Simulation summary

Calculations on TiRuFeGe (space group F-43m) (+3% uniaxial strain along [001], other dimensions held) with revTPSS yield an energy difference ΔE with respect to the unstrained lattice of 8.110 meV/atom and a uniaxial stress (+ tensile, − compressive) of 11.57 GPa.